First-principles data

## AlNb4C3 MAX phase
linear response in r2SCAN results
electron-phonon coupling λ: 0.38

## YMg12 [I4/mmm]
r2SCAN meta-GGA results
mean ε2 of the transitions between bands from 800 to 2500 nm: 62.9
mean absorption of a small sphere in water from 700 to 1350 nm: 2.5 μm² per μm³
mean absorption of a small sphere in water from 400 to 700 nm: 8.4 μm² per μm³

## InZnAsSe [Pmn21]
HSE06 hybrid DFT results
calculated least direct gap: 1.00 eV
density: 5.36 g/cm³
energy above competing phases: 33 meV/atom

## MgGeB2O6 [R-3]
HSE06 hybrid DFT results
calculated least direct gap: 6.75 eV
calculated band gap with spin-orbit coupling: 6.59 eV

## YZr3N4 [R-3m], (01-15) surface
r2SCAN meta-GGA results
surface energy: 1.8 J/m2

## Ni5Fe4 (301) [I4/mmm]
r2SCAN meta-GGA results
surface energy: 2.2 J/m2

## ZnCd2O3 [Imm2]
HSE06 with spin-orbit coupling where it matters, at 300 K results
density-of-states mass of the holes in HSE06: 2.32 mₑ
density-of-states mass of the electrons in HSE06: 0.18 mₑ

## Tl4SrLi (112) [Cmcm]
r2SCAN meta-GGA results
work function: 3.4 eV

## Y4GeSe3 [I4/mmm]
r2SCAN meta-GGA results
density: 5.67 g/cm³
energy above competing phases: -3 meV/atom
cohesive energy: 5.38 eV/atom
states at Fermi level: 0.33 per eV per atom

## pyrochlore samarium dititanate
HSE06 hybrid DFT results
remark: 4f levels left out
calculated band gap: 4.5 eV
measured: optical gap 3.8 eV (pyrochlore, powder, 298 K, direct, UV-visible absorption Tauc plot)

## ordered Hf0.25Zr0.75C [R-3m]
r2SCAN, with independent particles results
film's extinction coefficient k at 365 nm: 1.79
film's refractive index n at 365 nm: 2.71

## lanthanum copper oxytelluride [P4/nmm]
r2SCAN with independent particles and HSE06's gap, at long wavelengths results
long-wave birefringence by independent particles: 0.077
long-wave refractive index by independent particles: 2.74